First-principles data

AlCNbTi (#164), under biaxial strain of +0.75% in the (0001) plane by RPBE -> average DOS within approximately ±0.2 eV of the Fermi level 0.316 states/eV per atom
Hg5SeTe4 (#82) by PET-OMat-S+D3(BJ) (machine-learned potential) -> K0 40 GPa
Br2Cu3I (#164) by r²SCAN -> ΔHf -0.20 eV atom⁻¹
Zn2Sc2S5 (P-3m1) by vdW-DF-C09 (remark: without LO-TO splitting) -> highest optical phonon frequency at Γ 382 cm^-1
Mg4O9Sb2 (#165) by r²SCAN -> theoretical minimum vertical band gap 3.412 eV
magnesium sulphide (#216) by GGA-PBEsol -> theoretical bandgap 3.33 eV
scandium aluminate (#155), (10-10) biaxial strain, ε∥ = +1.5%, ε⊥ = 0 by HSE (remark: doubtful: the step to a band edge, which was taken from another method's bands, may not hold here) -> theoretical minimum vertical band gap 6.332 eV
MgSeTe2Zn2 (#8) by r²SCAN -> ΔHf -0.80 eV atom⁻¹
C3Pb2Si3Sn2 (#160) by r²SCAN -> average DOS within approximately ±0.2 eV of the Fermi level 0.324 states/eV per atom
Co2MnPb2Ru (#164) by GGA-PBEsol -> net spin moment 0.92 Bohr magnetons per atom
Cd3Hg2S4Se (#160) by PET-MAD-S 1.6 (machine-learned potential) -> K0 56 GPa
As3Ga3InP (#25), +3% uniaxial deformation along [010], cell otherwise fixed by HSE03 -> theoretical bandgap 0.55 eV